Simulation summary

- Au2GdSi2 (100) surface (space group I4/mmm, No. 139), 8.5 Å film: DFT (PBEsol) computed band gap 0.0 eV
- Sn4Cu2Ni (001) surface (space group C2/m, No. 12), 10.3 Å film: HSEsol computed band gap 0.0 eV
- Sc3Rh4Cu (space group R-3m), (10-10) surface, 3.8 Å film: HSE06 hybrid DFT computed band gap 0.0 eV
- BiMnS2 (space group C2/m, No. 12): HSE06 hybrid DFT computed band gap 0.0 eV
- Cd3SSeTe (space group Imm2): DFT-LDA computed band gap 0.3 eV
- Ni3PdCo (space group R3m, No. 160): DFT (PBEsol) computed band gap 0.0 eV
- CoCrMn7 (space group Fmm2, No. 42): PBEsol+DMFT computed band gap 0.0 eV
- AlGa2InO6 (11-20) surface (space group R-3, No. 148), 5.2 Å film: TM computed band gap 2.2 eV